the gas-phase dissociative electron attachment e⁻ + MoO2Cl(OH) → MoO2(OH)⁻ + Cl; B2GP-PLYP-D3(BJ)//ωB97X-D3(BJ) (remark: not checked against measurements); thermochemical onset at 0 K: 2.60 eV
3C-SiC (F-43m) with P on 6.25% of the C sites (3.0×10²¹ cm⁻³), periodic array of neutral dopants, at the undoped r2SCAN lattice, no spin-orbit coupling; LAK on r²SCAN geometries (remark: not checked against measurements); cell volume times rms matrix element of the dopant potential between conduction states separated by 1.44 Å⁻¹ and lying 0.00 eV from the band edge: 79 eV Å³
amorphous multicomponent oxide with In, Ga and Zn cations in a mole ratio of 2:3:1, O atom (bonded to 1 In and 2 Ga; 3.20 Å from the defect) at an O vacancy holding one H (charge +1; as H on metal; the missing O was bonded to 2 In and 1 Ga; nearest metals Ga at 1.7 Å, In at 2.1 Å, In at 3.3 Å, In at 3.5 Å and Ga at 3.6 Å); DFT (r2SCAN) (remark: not checked against measurements; a learned potential made the glass; without the cell's charged background, about 0.2 eV higher per unit of positive charge; with the core hole its sign may differ); initial-state O 1s binding energy relative to the average for oxygen in the defect-free film: 0.04 eV; initial-state O 1s core-level binding energy shift relative to the same atom in the defect-free structure: 0.30 eV
gas-phase ion-pair formation e⁻ + Ni(C2Me2)(CO)3 → Ni(CO)3⁻ + MeC≡CMe⁺ + e⁻, C2Me2: 2-butyne; ωB97M-V//ωB97X-D3(BJ) (remark: not checked against measurements; the double hybrid and the other functionals disagree); thermochemical onset at 0 K: 8.87 eV
amorphous InGaZnO4 of low density (5.24 g/cm³), Ga atom (bonded to 4 O at 1.80 to 1.89 Å) (the lower in coupling of 2 such), defect-free, quenched sample 2; LAK on r²SCAN geometries (remark: such values missed their lab check; a learned potential made the glass; the sign means little, as η is near 1); ⁷¹Ga quadrupolar coupling constant C_Q: -17.6 MHz
amorphous silicon oxycarbide with 9% C and no H (modelled as Si42C10O64), one N2 molecule; rev-vdW-DF2 on r²SCAN+rVV10 geometries (remark: not checked against measurements; the glass is a bond-switching model; for the intact gas, which may also react with the glass; in some cells the top is approximate, as no saddle converged); median permeation barrier over 5 cells (highest point on the lowest-barrier path through the glass, relative to the free gas): 0.78 eV; median migration energy Em of 5 model cells (deepest site to the peak of the lowest-barrier path across the glass): 1.09 eV
Ru(0001)-(2×2) with 0.25 ML of O in hcp sites, surface Ru atom (bonded to 9 Ru, and to O and C of the adsorbate; 1.2 Å below the adsorbate-free surface's top heavy atom) beside intact adsorbed COS, coverage 0.99 per nm²; RPBE ΔSCF on r²SCAN+rVV10 geometries (remark: its lab check passed, but had no case like this; partly dissociated, with a bond stretched by over 18%; at best metastable, as a reacted form is lower); EB(Ru 3d5/2) (EF = 0, calibrated to one experimental line): 279.66 eV; ΔEB(Ru 3d5/2) relative to the substrate line: -0.33 eV
silicon, C_Si–In_Si, charge -1, C3v symmetry, local vibrational mode: the 2nd highest of 2; PBEsol at r²SCAN's lattice; harmonic wavenumber for a supercell of 64 lattice sites with single-k-point sampling: 537 cm-1
the reaction Hf(NH2)Cl3* → Hf(HCl)(NH)Cl2* on Hf/N-terminated HfN(100); harmonic transition-state theory on RPBE//rev-vdW-DF2 (remark: the program warned about an electronic state); log10 kf(200 °C) in s⁻¹: -14.6; log10 kf(300 °C) in s⁻¹: -9.5; log10 kf(400 °C) in s⁻¹: -5.9; log10(k_−1/s⁻¹), reverse step, T = 300 °C: 13.1
F-terminated α-quartz SiO₂(0001) (9.7 F/nm²), etch step (*O)SiF3 + CF2(g) → SiF3-CF2-*O (CF2 inserting into the Si-O back bond; once the site has reacted with 1 HF), 1.44 nm² cell; r²SCAN+rVV10 (remark: this method missed its lab check on barriers); activation barrier relative to the adsorbed reactants: 1.09 eV; TS energy relative to isolated reactants: 0.83 eV; reverse activation barrier: 1.48 eV; overall reaction barrier, taken as the greatest climb from any state to one after it: 1.09 eV
SiCl₃OC(CH₃)(CHC(CH₃)(O)) adsorbate on the Si-terminated (111) surface of NiSi₂; rev-vdW-DF2 (remark: a lower, chelated state may have been missed); shortest O–Si bond length between adsorbate and surface: 1.70 angstrom; shortest C–Si bond length between adsorbate and surface: 2.03 angstrom; longest C–C bond in the adsorbed species: 1.52 angstrom; max. C-O bond length (adsorbate): 1.44 angstrom; O–Si bond length in the adsorbate: 1.62 angstrom; max. Si-Cl bond length (adsorbate): 2.05 angstrom
decomposition of *P2 to 2 *P over tetragonal MoSi₂(112) with silicon termination; RPBE//rev-vdW-DF2 (remark: the surface itself rearranges); barrier height from the adsorbed reactant to the transition state: 0.40 eV
otherwise H-passivated Si(110) surface, reaction PH3(g) → PH2* + H* (dissociative adsorption) at two bonded surface atoms (bare Ge and bare Ge), 1.25 nm² cell; r²SCAN+rVV10; new P-Ge bond length in the product: 2.35 angstrom; new H-Ge bond length in the product: 1.54 angstrom
amorphous HfO₂ surface with a starting OH density of 6.7 nm⁻², of which 0.8 nm⁻² has been replaced by fluorine, 1.20 nm² cell; r²SCAN+rVV10 (remark: one patch of a glass that a learned potential made); vacuum level offset between the modified and unmodified surfaces (modified minus unmodified), referenced to the bulk-like region of the slab: 0.29 eV
bare Cu(111) versus amorphous Ta2O5 with 4.7 OH per nm², initial uptake of tetraisopropoxohafnium with no inhibitor, precursor at 10 Pa; transition-state theory on optB88-vdW//r²SCAN+rVV10 (no better than guessing on published processes) (remark: r2SCAN+rVV10 missed its lab check on sticking probabilities; first steps on ideal surfaces, not a film's selectivity; one patch of a glass that a learned potential made; the slab has a lower form; this approach missed its lab check on selectivity; uptake on Cu(111) may be too high; uptake on Ta2O5 may be too high); log10 of the uptake selectivity for Cu(111) over Ta₂O₅ (ratio of rates) at 150 °C: 0.0
rutile TiO₂ STGB with boundary plane (401) and tilt axis [010]; DFT (PBEsol) (remark: from thin grains and few k-points, so it can be tenths of an eV off; the two grains' band edges are offset, which narrows the gap; may depend on the cell's size; a lower structure may exist; the boundary is a wide layer); calculated band gap: 2.03 eV